Computed values

MgCu2SbS4 (space group I-42m), lithium dopant on a copper site (Li_Cu), 1 out of 8 | r2SCAN+SOC | density of states within about 0.4 eV of the Fermi level: 0.308 states/eV per atom
Ga4Al3InAs6Sb2 (space group Cm) | DFT (r2SCAN) | hole mass (harmonic mean over directions): 0.156 m_e | energy of mixing from Ga2Al2As3Sb and Ga2In2As3Sb in the Cmm2 structure: 6.166 meV/atom
LuBiO2 (space group R-3m), (11-20) face, d_slab = 6.8 Å | DFT (r2SCAN) | surface energy: 1.02 J/m²
MoNi2Si2 (space group P4/mbm) | HISS | calculated band gap: 0.00 eV